Computed values

## Mg2AlGa3O8 (R-3m)
r2SCAN results
density: 4.821 g/cm3
average distance from each atom to its closest neighbor: 1.949 Å
length of lattice vector a: 5.875 Å
c-axis length: 14.27 Å
mean separation ⟨d⟩ between aluminum and its 6 closest neighbors: 1.934 Å
mean separation ⟨d⟩ between gallium and its 6 closest neighbors: 1.995 Å

## Zn$_2$Ga$_2$N$_2$SO (Pm, no. 6)
PBEsol results
density: 5.402 g/cm3
average distance from each atom to its closest neighbor: 1.980 Å
length of lattice vector a: 5.522 Å
unit cell dimension b: 3.276 Å
c-axis length: 5.885 Å
conventional unit cell angle β: 91.47 degrees

## MgHg$_7$S$_2$Te$_6$ (Pm, no. 6)
PBEsol results
density: 7.242 g/cm3
average distance from each atom to its closest neighbor: 2.678 Å
length of lattice vector a: 7.991 Å
unit cell dimension b: 4.456 Å
c-axis length: 14.78 Å
conventional unit cell angle β: 100.2 degrees

## SnGe4STe2Se2 (Pm)
PBEsol results
density: 5.834 g/cm3
average distance from each atom to its closest neighbor: 2.680 Å
length of lattice vector a: 7.015 Å
unit cell dimension b: 4.040 Å
c-axis length: 17.32 Å
conventional unit cell angle β: 97.75 degrees

## calcium manganese rhenium oxide Ca$_2$Mn$_3$ReO$_{16}$ (Cm, no. 8)
r2SCAN+D3(BJ) results
density: 3.534 g/cm3
average distance from each atom to its closest neighbor: 1.682 Å
length of lattice vector a: 14.51 Å
unit cell dimension b: 6.107 Å
c-axis length: 10.05 Å
conventional unit cell angle β: 133.5 degrees

## HfZrVTeSe$_5$ (P1, no. 1)
r2SCAN+D3(BJ) results
density: 6.287 g/cm3
average distance from each atom to its closest neighbor: 2.600 Å
length of lattice vector a: 6.394 Å
unit cell dimension b: 6.395 Å
c-axis length: 7.259 Å
mean separation ⟨d⟩ between tellurium and its 3 closest neighbors: 2.845 Å

## Y3RhAlIn2Ge2 (Ama2)
r2SCAN results
density: 6.737 g/cm3
average distance from each atom to its closest neighbor: 2.788 Å
length of lattice vector a: 8.576 Å
unit cell dimension b: 12.34 Å
c-axis length: 7.188 Å
mean separation ⟨d⟩ between aluminum and its 6 closest neighbors: 2.764 Å

## CsRbSn2Bi2 (Cm)
r2SCAN results
density: 5.665 g/cm3
average distance from each atom to its closest neighbor: 3.273 Å
length of lattice vector a: 29.14 Å
unit cell dimension b: 4.601 Å
c-axis length: 7.935 Å
conventional unit cell angle β: 105.7 degrees

## NiPdAl2 (P21)
r2SCAN results
density: 6.859 g/cm3
average distance from each atom to its closest neighbor: 2.451 Å
mean separation ⟨d⟩ between palladium and its 7 closest neighbors: 2.553 Å
mean separation ⟨d⟩ between nickel and its 7 closest neighbors: 2.520 Å

## indium gallium scandium nitride InGa$_3$Sc$_2$N$_6$ (R3, no. 146)
r2SCAN results
density: 5.240 g/cm3
average distance from each atom to its closest neighbor: 1.992 Å
length of lattice vector a: 5.794 Å
c-axis length: 16.28 Å
mean separation ⟨d⟩ between scandium and its 4 closest neighbors: 2.073 Å

## LaUW2B8 (Amm2)
PBEsol results
density: 10.72 g/cm3
average distance from each atom to its closest neighbor: 2.018 Å
length of lattice vector a: 3.647 Å
unit cell dimension b: 7.417 Å
c-axis length: 9.515 Å
mean separation ⟨d⟩ between uranium and its 18 closest neighbors: 2.820 Å

## intermetallic VWIr$_2$ (Imma, no. 74)
r2SCAN results
density: 17.90 g/cm3
average distance from each atom to its closest neighbor: 2.559 Å
length of lattice vector a: 5.564 Å
unit cell dimension b: 6.762 Å
c-axis length: 6.108 Å
mean separation ⟨d⟩ between vanadium and its 11 closest neighbors: 2.690 Å

## intermetallic RuPt$_8$ (I4/mmm, no. 139)
r2SCAN results
density: 20.25 g/cm3

## Ta2Mo4C5 (P1)
r2SCAN results
density: 10.51 g/cm3
average distance from each atom to its closest neighbor: 2.085 Å
length of lattice vector a: 5.343 Å
unit cell dimension b: 5.387 Å
c-axis length: 5.395 Å
mean separation ⟨d⟩ between molybdenum and its 5 closest neighbors: 2.176 Å

## cadmium zinc mercury telluride Cd$_4$ZnHgTe$_6$ (P1, no. 1)
HSE06 results
density: 5.995 g/cm3
average distance from each atom to its closest neighbor: 2.766 Å
length of lattice vector a: 7.949 Å
unit cell dimension b: 7.946 Å
c-axis length: 7.953 Å
mean separation ⟨d⟩ between mercury and its 4 closest neighbors: 2.832 Å

## Ag$_6$Te$_2$Se$_6$BrCl (R3m, no. 160)
HSE06 results
density: 5.337 g/cm3
average distance from each atom to its closest neighbor: 2.588 Å
length of lattice vector a: 8.201 Å
c-axis length: 23.90 Å
mean separation ⟨d⟩ between bromine and its 3 closest neighbors: 2.772 Å
mean separation ⟨d⟩ between chlorine and its 3 closest neighbors: 2.641 Å

## BaSrUCoO$_6$ (F$\bar{4}$3m, no. 216)
PBEsol results
remark: doubtful
density: 7.440 g/cm3
average distance from each atom to its closest neighbor: 2.204 Å
length of lattice vector a: 8.201 Å
mean separation ⟨d⟩ between barium and its 12 closest neighbors: 2.900 Å
mean separation ⟨d⟩ between strontium and its 12 closest neighbors: 2.900 Å

## La$_7$YGe$_3$Se$_5$ (R3m, no. 160)
PBEsol results
density: 6.260 g/cm3
average distance from each atom to its closest neighbor: 2.989 Å
length of lattice vector a: 8.572 Å
c-axis length: 20.93 Å
mean separation ⟨d⟩ between lanthanum and its 6 closest neighbors: 3.037 Å
mean separation ⟨d⟩ between yttrium and its 6 closest neighbors: 2.970 Å

## K2NaLiPbO4 (Cm)
HSE06 results
density: 4.601 g/cm3
average distance from each atom to its closest neighbor: 2.183 Å
length of lattice vector a: 13.12 Å
unit cell dimension b: 3.443 Å
c-axis length: 6.581 Å
conventional unit cell angle β: 112.9 degrees

## gadolinium gallium oxide GdGa$_3$O$_6$ (C2/m, no. 12)
PBEsol results
density: 6.143 g/cm3
average distance from each atom to its closest neighbor: 1.905 Å
length of lattice vector a: 11.13 Å
unit cell dimension b: 3.366 Å
c-axis length: 6.997 Å
conventional unit cell angle β: 107.6 degrees

## Na$_2$Sc$_2$TiSn$_3$O$_{12}$ (R3, no. 146)
r2SCAN results
density: 5.158 g/cm3
average distance from each atom to its closest neighbor: 2.035 Å
length of lattice vector a: 5.367 Å
c-axis length: 28.33 Å
mean separation ⟨d⟩ between titanium and its 3 closest neighbors: 1.894 Å
mean separation ⟨d⟩ between tin and its 3 closest neighbors: 2.035 Å

## CdZnGe$_2$As$_4$ (I$\bar{4}$, no. 82)
r2SCAN results
density: 5.412 g/cm3
average distance from each atom to its closest neighbor: 2.468 Å
length of lattice vector a: 5.818 Å
c-axis length: 11.29 Å
mean separation ⟨d⟩ between germanium and its 4 closest neighbors: 2.447 Å

## Y2Sc2Sb3Te (Cmmm)
r2SCAN results
density: 5.660 g/cm3
average distance from each atom to its closest neighbor: 3.002 Å
length of lattice vector a: 8.594 Å
unit cell dimension b: 12.10 Å
c-axis length: 4.292 Å
mean separation ⟨d⟩ between scandium and its 6 closest neighbors: 3.034 Å

## Sr3PbZr4Se12 (Pm)
r2SCAN results
density: 5.601 g/cm3
average distance from each atom to its closest neighbor: 2.740 Å
length of lattice vector a: 9.124 Å
unit cell dimension b: 3.982 Å
c-axis length: 14.55 Å
conventional unit cell angle β: 90.19 degrees

## beryllium zinc mercury telluride Be$_2$Zn$_5$Hg$_3$Te$_{10}$ (Pm, no. 6)
r2SCAN results
density: 6.293 g/cm3
average distance from each atom to its closest neighbor: 2.614 Å
length of lattice vector a: 7.553 Å
unit cell dimension b: 4.356 Å
c-axis length: 18.01 Å
conventional unit cell angle β: 98.18 degrees

## Mg$_3$La$_2$YZn$_6$In$_3$ (F222, no. 22)
r2SCAN results
density: 5.923 g/cm3
average distance from each atom to its closest neighbor: 2.714 Å
length of lattice vector a: 6.197 Å
unit cell dimension b: 11.37 Å
c-axis length: 18.72 Å
mean separation ⟨d⟩ between lanthanum and its 16 closest neighbors: 3.473 Å

## Ba$_4$TeSeH$_4$ (Cmmm, no. 65)
HSE06 results
density: 4.928 g/cm3
average distance from each atom to its closest neighbor: 2.838 Å
length of lattice vector a: 6.067 Å
unit cell dimension b: 13.91 Å
c-axis length: 6.070 Å
mean separation ⟨d⟩ between tellurium and its 20 closest neighbors: 3.929 Å

## intermetallic La$_3$Ag$_2$Al$_7$ (R$\bar{3}$m, no. 166)
r2SCAN results
density: 5.385 g/cm3
average distance from each atom to its closest neighbor: 2.862 Å
length of lattice vector a: 5.701 Å
c-axis length: 26.99 Å
mean separation ⟨d⟩ between lanthanum and its 16 closest neighbors: 3.429 Å

## intermetallic TiNb$_3$Mo$_5$ (Imm2, no. 44)
r2SCAN results
density: 9.062 g/cm3
average distance from each atom to its closest neighbor: 2.730 Å
length of lattice vector a: 3.194 Å
unit cell dimension b: 9.624 Å
c-axis length: 9.612 Å
mean separation ⟨d⟩ between niobium and its 14 closest neighbors: 2.977 Å

## TaNb$_2$Si$_2$Ge$_4$ (P1, no. 1)
r2SCAN results
density: 8.454 g/cm3
average distance from each atom to its closest neighbor: 2.619 Å
length of lattice vector a: 4.909 Å
unit cell dimension b: 4.916 Å
c-axis length: 6.701 Å
mean separation ⟨d⟩ between germanium and its 10 closest neighbors: 2.762 Å

## intermetallic LaGd$_5$PtMg$_2$ (Amm2, no. 38)
PBEsol results
density: 7.655 g/cm3
average distance from each atom to its closest neighbor: 3.111 Å
length of lattice vector a: 3.647 Å
unit cell dimension b: 15.62 Å
c-axis length: 8.901 Å
mean separation ⟨d⟩ between lanthanum and its 2 closest neighbors: 2.975 Å

## intermetallic Sc$_2$TiNi$_3$ (P6$_3$/mmc, no. 194)
PBEsol results
density: 6.022 g/cm3
average distance from each atom to its closest neighbor: 2.566 Å
length of lattice vector a: 5.059 Å
c-axis length: 7.808 Å
mean separation ⟨d⟩ between titanium and its 6 closest neighbors: 2.475 Å